Simulation summary

dipolar dissociation (DD) channel e⁻ + Ge(SH)2 → [SH]⁻ + [Ge(SH)]⁺ + e⁻ (gas phase) | CCSD(T)//ωB97X-D3(BJ) (remark: not checked against measurements) | thermochemical onset at 0 K 8.33 eV
gas-phase dissociative electron attachment e⁻ + BMe2(NH2) → BMe(NH2) + CH3⁻ | B2GP-PLYP-D3(BJ)//ωB97X-D3(BJ) (remark: not checked against measurements) | thermochemical onset at 0 K 4.39 eV